Calculations on the (010) surface of MgZn3O4 (Cm) (4.9 Å film) with GGA-PBE yield a VBM depth below vacuum of 5.83 eV.
Calculations on InBi (100) (P4/nmm) (d_slab = 9.8 Å) with GGA-PBEsol yield a surface energy γ of 0.49 J m-2.
Calculations on a neutral missing fluorine atom (VF) (next to 4 Ba) in tetragonal BaSnF4 (24-atom supercell) with rev-vdW-DF2 (remark: doubtful: the moment doesn't fit the electron count, so bands are partly filled on this k-mesh) yield a net μ_spin per cell of 0.555 μ_B and a highest spin magnetic moment among all atomic sites of 0.080 μ_B.
Calculations on InGaSbP (Cm) with LDA yield a calculated bandgap of 0.19 eV.
With EAM (force field), we obtain for face-centered cubic Au (311) (d_slab = 6.2 Å) a surface energy γ of 1.49 J m-2. In the lab, Au (fcc, Fm-3m) shows a mean surface energy of 1.4 J/m².
With GGA-PBEsol, we obtain for WC-type MoC a unit-cell parameter a of 2.892 Å and a c-axis lattice parameter of 2.807 Å. As measured, MoC (P-6m2) has a = 2.9 Å (γ, hexagonal).
With RPBE+D3, we obtain for LaB6 (111) (Pm-3m) (d_slab = 4.8 Å) (remark: doubtful: it includes the strain energy of another functional's geometry) a surface energy γ of 1.91 J m-2.
Calculations on zinc blende InP (110) (F-43m) (d_slab = 12.5 Å) with PBE+D3(BJ) yield a VBM depth below vacuum of 5.18 eV. In experiments on the (110) surface of InP (F-43m), the ionisation energy is 5.69 eV (zincblende, (110) face, 300 K, photoemission).
With GGA-PBE, we obtain for AlB2-type HfB2 (P6/mmm) (under +1.6% of biaxial strain in the (0001) plane) a density of states N(E) averaged over approximately EF ± 0.4 eV of 0.089 states/eV per atom.
Calculations on TiNiGe (Pnma) with MS2 yield a volume of 13.5 Å^3/atom.
Calculations on fcc Pd (111) (d_slab = 4.5 Å) with GGA-PBE yield a surface energy γ of 1.34 J m-2. In the lab, Pd (fcc, Fm-3m) shows a mean surface energy of 2.1 J/m².
With GGA-PBEsol, we obtain for Mn2Sb (100) (P4/nmm) (d_slab = 9.7 Å) (remark: not the ground state) a mean nearest-neighbour distance of 2.590 Å, a slab thickness between the outermost nuclei of 8.252 Å and a minimum interatomic distance of 2.520 Å.
Calculations on HfZrTi2NbN5 (Imm2) with r²SCAN yield a density of states N(E) averaged over approximately EF ± 0.4 eV of 0.402 states/eV per atom and an enthalpy of mixing ΔH_mix from the Imm2 end members HfTi3NbN5 and HfZr3NbN5 of 18.39 meV per atom.
Calculations on a 2D form of CdI2-type FeBr2 (5 monolayers) with LDA yield a density of states N(E) averaged over approximately EF ± 0.2 eV of 1.258 states/eV per atom, a spin polarisation near the Fermi level of -100 % and a highest spin magnetic moment among all atomic sites of 3.330 μ_B.
With GGA-PBEsol, we obtain for Sb substituting for Mo in NbMoN2 (Pmm2) (12.5% Sb) a density of states N(E) averaged over approximately EF ± 0.4 eV of 0.359 states/eV per atom.
With HSEsol, we obtain for MnCo2ZnF8 (Pm) a highest spin magnetic moment among all atomic sites of 4.645 μ_B.
With GGA-PBEsol, we obtain for a carbon dopant on a nitrogen site (CN) in delta-TiN (site fraction 1/16) a unit-cell parameter a of 4.211 Å, an average of the 6 shortest interatomic distances from the doping site of 2.091 Å and a volumetric strain based on volume per atom of 0.364 %.
Calculations on a tantalum dopant on a niobium site (TaNb) (site 1 of 2) in 1T''-NbTe2 (site fraction 1/9) with optB88-vdW yield a density of states N(E) averaged over approximately EF ± 0.4 eV of 0.435 states/eV per atom.
With GGA-PBE, we obtain for a neutral missing tin atom (VSn) in Sn3Ge3N8 (P-6) (28-atom supercell) (remark: doubtful) a highest spin magnetic moment among all atomic sites of 0.566 μ_B.
With GGA-PBE, we obtain for YSc2In2N5 (010) (Immm) (d_slab = 9.3 Å) a calculated bandgap of 0.94 eV.
Calculations on In2AlP2As (P3m1) with GGA-PBE yield a unit-cell parameter a of 4.150 Å and a c-axis lattice parameter of 10.19 Å.
With r²SCAN, we obtain for a neutral As vacancy (next to 1 Ga and 3 In) in InGa2As3 (Cm) (under +0.8% of biaxial strain in the (10-10) plane ({211} on the underlying cubic axes), 24-atom cell, from the pure elements) (remark: doubtful: it includes the strain energy of another functional's geometry) an E_form of 2.44 eV.
With r²SCAN, we obtain for a neutral B vacancy in hexagonal ReB2 (P63/mmc) (54-atom cell) a density of states N(E) averaged over approximately EF ± 0.4 eV of 0.258 states/eV per atom.
With LAK, we obtain for a neutral tantalum-on-niobium antisite (TaNb) in Ta2NbC3 (P-3m1) (24-atom supercell) a density of states N(E) averaged over approximately EF ± 0.4 eV of 0.292 states/eV per atom.